DFT results

perovskite CaTiO3, (001) film at -3% biaxial strain, space group Pm by PBEsol (remark: not checked against measurements) -> strain energy relative to the stress-free cell 103.2 meV per formula unit, mean in-plane stress (positive if tensile) -10.0 GPa
rutile TiO2 with 2 Al for Ti and 1 O vacancy in 8 formula units, lowest arrangement found, (100) film at -1% biaxial strain, space group P1 by PBEsol (remark: not checked against measurements) -> strain energy relative to the stress-free cell 5.4 meV per formula unit, mean in-plane stress (positive if tensile) -2.8 GPa
perovskite-type SrTiO3, (111) epi layer, fully strained to SrIrO3, sp. gr. C1c1 by LDA (remark: not checked against measurements) -> strain energy relative to the stress-free cell 12.9 meV per formula unit, mean in-plane stress (positive if tensile) 3.5 GPa, imposed biaxial strain (positive if tensile) 1.05 %
TiO2 in its rutile form, P42/mnm phase, (111) film, biaxial strain of 0% by r2SCAN+rVV10 (remark: not checked against measurements) -> strain energy relative to the stress-free cell 0.0 meV per formula unit, mean in-plane stress (positive if tensile) 0.0 GPa
Ruddlesden-Popper Ca3Ti2O7, (001) film at +2% biaxial strain, space group Cmc21 by r2SCAN+rVV10 (remark: not checked against measurements) -> strain energy relative to the stress-free cell 78.3 meV per formula unit, mean in-plane stress (positive if tensile) 4.0 GPa
(Al, H) co-doped rutile TiO2 (1 Ti-site Al and 1 interstitial H in 8 f.u.), lowest-energy configuration found, (101) film coherently strained to RuO2, space group P1 by LDA (remark: not checked against measurements; for one orientation of the dopants) -> strain energy relative to the stress-free cell 10.5 meV per formula unit, mean in-plane stress (positive if tensile) -3.9 GPa, strain imposed on the film's plane through the basal lattice constant (positive if tensile) -2.40 %, strain imposed on the film's plane through lattice constant c (positive if tensile) 5.62 %
perovskite-type BaTiO3, R3m phase, (111) film, biaxial strain of -2% by r2SCAN+rVV10 (remark: not checked against measurements) -> strain energy relative to the stress-free cell 50.6 meV per formula unit, mean in-plane stress (positive if tensile) -7.1 GPa
rutile TiO2, (111) film clamped to the lattice of WO2, space group C2/c by r2SCAN+rVV10 (remark: not checked against measurements) -> strain energy relative to the stress-free cell 95.9 meV per formula unit, mean in-plane stress (positive if tensile) 7.7 GPa, strain imposed on the film's plane through the basal lattice constant (positive if tensile) 6.62 %, strain imposed on the film's plane through lattice constant c (positive if tensile) -6.06 %